Simulation summary

| Compound | Symmetry | System | Theory | ⁶⁹Ga quadrupolar coupling constant C_Q [MHz] | net spin within the atom's Voronoi cell [electrons] |
|---|---|---|---|---|---|
| wurtzite GaN | P63mc | Rh on Ga's site, charge -1, spin 3/2, about C3v symmetry, nucleus: Ga with 4 N at 1.95 to 1.97 Å, 5.16 Å from the atom with the most spin | r2SCAN on HSE06 geometries | 6.91 | 0.001 |